compound & space group & theory & cell volume per atom [Å^3/atom] \\
\hline
La2VAlO6 & P4/mmm & MACE-MPA-0 (machine-learned potential) & 11.7 \\